crystal & space group & case & functional & remark & result \\
\hline
vanadium manganese oxide VMn3O8 & Pmmm, no. 47 & biaxially strained by +1% in the (010) plane & MACE-MPA-0 (machine-learned potential) & - & energy relative to the unstrained cell 1.901 meV/atom; mean in-plane stress, positive in tension 2.951 GPa \\
strontium lead titanium oxide SrPbTi2O6 & I-42m, no. 121 & biaxially strained by +1% in the (001) plane & PET-OMAD-S (machine-learned potential) & - & energy relative to the unstrained cell 1.910 meV/atom; mean in-plane stress, positive in tension 2.728 GPa \\
hexagonal lanthanum oxide & - & biaxially strained by -1% in the (0001) plane & PET-MAD-S 1.6+D3(BJ) (machine-learned potential) & - & energy relative to the unstrained cell 2.314 meV/atom; mean in-plane stress, positive in tension -2.381 GPa \\
ordered PdGe0.5Si0.5 & Pmc21, no. 26 & biaxially strained by +1.5% in the (001) plane & PET-OMAD-S (machine-learned potential) & - & energy relative to the unstrained cell 3.693 meV/atom; mean in-plane stress, positive in tension 2.543 GPa \\
TiNbGe2Si2 & C2, no. 5 & shear strain of +0.75% between the [010] and [100] directions & PET-OMAD-S (machine-learned potential) & - & energy relative to the unstrained cell 0.271 meV/atom; shear stress 0.766 GPa \\
ordered Sn0.875Si0.125 & P3m1, no. 156 & biaxially strained by -1.5% in the (0001) plane & SevenNet-0 (machine-learned potential) & - & energy relative to the unstrained cell 2.966 meV/atom; mean in-plane stress, positive in tension -0.928 GPa \\
Zn2SnO4 & Pbam & -0.5% biaxial strain in the (001) plane & GGA-PBE & - & energy relative to the unstrained cell 0.606 meV/atom; mean in-plane stress, positive in tension -1.204 GPa \\
B1 aluminum nitride & - & biaxially strained by -3% in the (110) plane & GGA-PBE & - & energy relative to the unstrained cell 33.74 meV/atom; mean in-plane stress, positive in tension -22.20 GPa \\
cubic SrTiO3 & Pm-3m & -1% uniaxial strain along [001] & vdW-DF & - & energy relative to the unstrained cell 0.987 meV/atom; uniaxial stress, positive in tension -2.641 GPa \\
Mo6AgS8 Chevrel phase & - & ε = +1.5% along [1-100], all other strain components zero & PET-MAD-S 1.6 (machine-learned potential) & - & energy relative to the unstrained cell 0.794 meV/atom; uniaxial stress, positive in tension 0.932 GPa \\
potassium lanthanum ruthenium oxide KLaRu2O6 & Amm2, no. 38 & biaxially strained by +3.6% in the (001) plane & GGA-PBEsol & - & energy relative to the unstrained cell 32.63 meV/atom; mean in-plane stress, positive in tension 11.77 GPa \\
Ga2AlBAs4 & Pm, no. 6 & +0.75% [100] uniaxial strain & GFN1-xTB (tight binding) & - & energy relative to the unstrained cell 0.289 meV/atom; uniaxial stress, positive in tension 0.602 GPa \\
CsSbP2O8 & P-3, no. 147 & +1.6% [0001] uniaxial strain & MACE-MPA-0 (machine-learned potential) & - & energy relative to the unstrained cell 0.574 meV/atom; uniaxial stress, positive in tension 0.713 GPa \\
paraelectric antimony sulfoiodide & Pnma, no. 62 & ε = +2.4% along [010], all other strain components zero & r2SCAN+D3(BJ) & - & energy relative to the unstrained cell 3.236 meV/atom; uniaxial stress, positive in tension 1.443 GPa \\
cadmium zinc sulfide CdZn2S3 & I-4m2, no. 119 & (001)-plane biaxial strain: +2%, cell clamped out of plane & PET-OMat-S (machine-learned potential) & - & energy relative to the unstrained cell 7.067 meV/atom; mean in-plane stress, positive in tension 2.468 GPa \\
barium titanium tin oxide Ba2TiSnO6 & Pmm2, no. 25 & biaxially strained by -2% in the (001) plane & rigid-ion Morse (force field) & doubtful & energy relative to the unstrained cell 9.404 meV/atom; mean in-plane stress, positive in tension -5.818 GPa \\
Cd2ZnSeTe2 & P3m1, no. 156 & biaxially strained by +1.6% in the (10-10) plane & GGA-PBEsol & - & energy relative to the unstrained cell 3.070 meV/atom; mean in-plane stress, positive in tension 1.085 GPa \\
bismuth telluride Bi8Te9 & R-3m, no. 166 & biaxially strained by +0.75% in the (0001) plane & PBE+D3(BJ) & - & energy relative to the unstrained cell 0.730 meV/atom; mean in-plane stress, positive in tension 0.463 GPa \\
intermetallic MnFePtNi5 & P4/mmm, no. 123 & biaxially strained by -1% in the (100) plane & PET-OMat-S (machine-learned potential) & - & energy relative to the unstrained cell 1.307 meV/atom; mean in-plane stress, positive in tension -1.601 GPa \\
Al4P3As & P-4m2 & +2.25% biaxial strain in the (001) plane, other dimensions held & GFN1-xTB (tight binding) & - & energy relative to the unstrained cell 9.666 meV/atom; mean in-plane stress, positive in tension 2.870 GPa \\
lithium magnesium indium oxide LiMg6InO8 & P4/mmm, no. 123 & biaxially strained by +1.5% in the (110) plane & LAK & doubtful: it includes the strain energy of another functional's geometry & energy relative to the unstrained cell 9.153 meV/atom \\
Sc2GeHfO7 & Cm, no. 8 & (001)-plane biaxial strain: +2%, cell clamped out of plane & r²SCAN & - & energy relative to the unstrained cell 10.16 meV/atom; mean in-plane stress, positive in tension 6.242 GPa \\
cadmium zinc tin oxide CdZnSn2O6 & R3, no. 146 & shear strain of +1.12% between the [1-100] and [0001] directions & SevenNet-l3i5 (machine-learned potential) & - & energy relative to the unstrained cell 0.103 meV/atom; shear stress 0.233 GPa \\
CoAl & C2/m & +1% biaxial strain in the (010) plane & PET-OMat-S (machine-learned potential) & - & energy relative to the unstrained cell 1.905 meV/atom; mean in-plane stress, positive in tension 2.466 GPa \\
silver indium antimonide Ag5In3Sb4 & Pmm2, no. 25 & biaxially strained by -0.8% in the (001) plane & MACE-MPA-0 (machine-learned potential) & - & energy relative to the unstrained cell 0.459 meV/atom; mean in-plane stress, positive in tension -0.388 GPa \\
ordered Hg0.375Zn0.625Se & Pm, no. 6 & biaxially strained by -1% in the (001) plane & Stillinger-Weber (force field) & - & energy relative to the unstrained cell 1.770 meV/atom; mean in-plane stress, positive in tension -1.146 GPa \\
vanadium pentoxide (V2O5) & - & nanosheet, uniaxial strain of +1.2% parallel to the shortest primitive vector & PET-OMAD-S+D3(BJ) (machine-learned potential) & - & energy relative to the unstrained cell 0.825 meV/atom; uniaxial stress, positive in tension 0.808 N/m \\
CaTi4P6O24 & R-3, no. 148 & +2.25% [0001] uniaxial strain & PET-OMAD-S (machine-learned potential) & - & energy relative to the unstrained cell 2.032 meV/atom; uniaxial stress, positive in tension 2.216 GPa \\
rutile titanium dioxide & - & biaxially strained by +1% in the (001) plane & r²SCAN & - & energy relative to the unstrained cell 2.424 meV/atom; mean in-plane stress, positive in tension 3.682 GPa \\
iron nickel boride FeNiB2 & Amm2, no. 38 & -1.5% [100] uniaxial strain & PET-OMat-S (machine-learned potential) & - & energy relative to the unstrained cell 1.533 meV/atom; uniaxial stress, positive in tension -4.090 GPa \\
cubic BaTiO3 & Pm-3m & -1.2% uniaxial strain along [110] & PET-OMat-S (machine-learned potential) & - & energy relative to the unstrained cell 1.584 meV/atom; uniaxial stress, positive in tension -3.255 GPa \\
intermetallic DyHf2Zr & Pmm2, no. 25 & shear strain of +4.5% between the [010] and [100] directions & MACE-MPA-0 (machine-learned potential) & - & energy relative to the unstrained cell 6.563 meV/atom; shear stress 1.901 GPa \\